Formula, Space group, Functional, Remark, Highest-frequency Γ mode without LO–TO splitting [cm⁻¹]
Cu2ScYO2Te2, P4mm, DFT-r2SCAN, without LO-TO splitting, 504